First-principles data

When a P–F defect pair (PSi–FC) in 4H-silicon carbide (space group P6$_{3}$mc) (4H polytype, charge 0, on the Si site with 4 C at 1.89 to 1.90 Å and the C site with 4 Si at 1.89 Å, atom: P with 3 C at 1.85 to 1.88 Å, part of the defect) is calculated with HSE06 ΔSCF on r²SCAN geometries (remark: such values missed their lab check, which had only other elements), the P 2p binding energy minus that of phosphorus substituting for silicon in charge state +1 is -2.57 eV.
When a P–As defect pair (PN–AsN) in alpha-gallium nitride (charge 0, atom: P with 4 Ga at 2.19 to 2.21 Å, part of the defect) is calculated with r²SCAN ΔSCF (remark: such values missed their lab check, which had only other elements), the P 2p binding energy minus that of phosphorus substituting for gallium in charge state +2 is -6.15 eV, the initial-state term of ΔE$_{B}$(P 2p) (reference: P on the Ga site, defect charge +2) is -5.67 eV and the final-state contribution to the P 2p core-level shift relative to P on the Ga site in charge state +2 is -0.48 eV.
When antisite P on the In sublattice (PIn) in zinc-blende indium phosphide (space group F-43m) (charge 0, atom: P with 3 In at 2.52 Å, 2.3 Å from the defect) is calculated with HSE06 ΔSCF on r²SCAN geometries (remark: such values missed their lab check, which had only other elements; one k-point can split like atoms by about 0.3 eV), the ΔBE(P 2p) vs. defect-free bulk is -0.62 eV.
We ran PBEsol ΔSCF on r²SCAN geometries on a P–Mg defect pair (PSi–MgSi) in β-silicon nitride (charge -1, atom: P with 4 N at 1.57 to 1.68 Å, part of the defect) (remark: such values missed their lab check, which had only other elements) and found that its P 2p binding energy minus that of phosphorus substituting for silicon in charge state +1 is -1.38 eV.